First-principles data

We ran HISS on the (001) surface of CmAs (Fm-3m) (14.5 Å film) and found that its density of states within about 0.2 eV of the Fermi energy is 0.054 states/eV per atom, its electron spin polarization in an energy window around EF is 96.79 % and its largest local spin magnetic moment μ_spin is 6.840 Bohr magnetons. We ran HSE06 hybrid DFT on a Te dopant on a Sb site (next to 4 Ga) in Ga2AlSb3 (gallium aluminum antimonide) (No. 157) (1 of 18 replaced) (remark: doubtful: it includes the strain energy of another functional's geometry) and found that its energy of substitution is 0.62 eV.